Simulation summary

Task: estimate the r2SCAN+rVV10 result for Au(111) (Fm-3m) on a ZnWO4(010) (P2/c) substrate.
Answer: shortest interatomic distance across the interface 2.76 Å and dipole potential step across the interface 0.0801 eV

Q: What does r2SCAN+rVV10 give for TiAl(001) (P4/mmm) on a HgF2(111) (Fm-3m) substrate?
A: The shortest interatomic distance across the interface is 1.89 Å and the dipole potential step across the interface is -1.70 eV.

Task: estimate the r2SCAN+rVV10 result for ZrGe2(010) (Cmcm) on a CaO(100) (Fm-3m) substrate.
Answer: shortest interatomic distance across the interface 2.06 Å

Task: estimate the r2SCAN+rVV10 result for Pt3Ge(101) (I4/mcm) on a Li2O(111) (Fm-3m) substrate.
Answer: shortest interatomic distance across the interface 1.95 Å and dipole potential step across the interface 3.38 eV

Q: What does r2SCAN+rVV10 give for Au(111) (Fm-3m) on a ZnPdF6(0001) (R-3) substrate?
A: The shortest interatomic distance across the interface is 2.63 Å and the dipole potential step across the interface is -3.06 eV.

Q: What does r2SCAN+rVV10 give for Ti2O(10-10) (P-3m1) on a BaSnO3(100) (Pm-3m) substrate?
A: The shortest interatomic distance across the interface is 1.85 Å and the dipole potential step across the interface is -0.228 eV.

Q: What does r2SCAN+rVV10 give for NdSe(100) (Fm-3m) on a GaAs(100) (F-43m) substrate?
A: The shortest interatomic distance across the interface is 2.72 Å and the dipole potential step across the interface is -1.72 eV.

Q: What does r2SCAN+rVV10 give for Nb2B3(010) (Cmcm) on a ZnF2(110) (P4_2/mnm) substrate?
A: The shortest interatomic distance across the interface is 2.15 Å and the dipole potential step across the interface is -1.00 eV.

Q: What does r2SCAN+rVV10 give for ZrSiS(001) (P4/nmm) on a MgBr2(0001) (P-3m1) substrate?
A: The shortest interatomic distance across the interface is 3.56 Å and the dipole potential step across the interface is 0.0855 eV.

Task: estimate the r2SCAN+rVV10 result for Na(100) (Im-3m) on a GaSb(100) (F-43m) substrate, lattice match 2.
Answer: shortest interatomic distance across the interface 2.82 Å and dipole potential step across the interface -1.86 eV

Q: What does r2SCAN+rVV10 give for Cr(100) (Im-3m) on a SrS(100) (Fm-3m) substrate?
A: The shortest interatomic distance across the interface is 3.47 Å and the dipole potential step across the interface is 1.50 eV.

Task: estimate the r2SCAN+rVV10 result for BaMg2P2(0001) (P-3m1) on a Si(111) (Fd-3m) substrate, lattice match 2.
Answer: shortest interatomic distance across the interface 2.38 Å

Task: estimate the r2SCAN+rVV10 result for Ni3Se2(10-11) (R32) on a C(111) (Fd-3m) substrate.
Answer: shortest interatomic distance across the interface 1.94 Å

Task: estimate the r2SCAN+rVV10 result for NdMg2(111) (Fd-3m) on a K3Sb(10-10) (P6_3/mmc) substrate, lattice match 2.
Answer: shortest interatomic distance across the interface 3.15 Å and dipole potential step across the interface 2.11 eV

Q: What does r2SCAN+rVV10 give for Ru(10-10) (P6_3/mmc) on a BiOCl(001) (P4/nmm) substrate?
A: The shortest interatomic distance across the interface is 2.39 Å and the dipole potential step across the interface is 0.215 eV.

Q: What does r2SCAN+rVV10 give for Fm-3m ZrN(100) on R-3m BaGeF6(10-10)?
A: The shortest interatomic distance across the interface is 2.02 Å and the dipole potential step across the interface is -1.67 eV.

Q: What does r2SCAN+rVV10 give for In(110) (I4/mmm) on a CdO(100) (Fm-3m) substrate, lattice match 2?
A: The shortest interatomic distance across the interface is 2.39 Å and the dipole potential step across the interface is 0.393 eV.

Q: What does r2SCAN+rVV10 give for Fd-3m TiW(110) [bcc (110)] on Fd-3m C(110)?
A: The shortest interatomic distance across the interface is 2.06 Å.

Q: What does r2SCAN+rVV10 give for CoPt(001) (P4/mmm) on a SrS(100) (Fm-3m) substrate?
A: The shortest interatomic distance across the interface is 2.56 Å and the dipole potential step across the interface is 2.14 eV.

Q: What does r2SCAN+rVV10 give for Fm-3m LiF(100) on Fd-3m ZnGa2O4(100), fit 2?
A: The shortest interatomic distance across the interface is 1.89 Å and the dipole potential step across the interface is -1.04 eV.

Q: What does r2SCAN+rVV10 give for Ti3Al(10-10) (P6_3/mmc) on a BaSb2O6(11-20) (P-31m) substrate?
A: The shortest interatomic distance across the interface is 1.90 Å and the dipole potential step across the interface is -0.747 eV.

Task: estimate the r2SCAN+rVV10 result for PtCoO2(0001) (R-3m) on a WSe2(0001) (P6_3/mmc) substrate.
Answer: shortest interatomic distance across the interface 2.41 Å and dipole potential step across the interface 0.962 eV

Task: estimate the r2SCAN+rVV10 result for TaAs2(20-1) (C2/m) on a LiOH(001) (P4/nmm) substrate.
Answer: shortest interatomic distance across the interface 2.24 Å and dipole potential step across the interface 2.37 eV

Task: estimate the r2SCAN+rVV10 result for CoSi2(111) (Fm-3m) on a Si2N2O(010) (Cmc2_1) substrate.
Answer: shortest interatomic distance across the interface 1.75 Å and dipole potential step across the interface 0.124 eV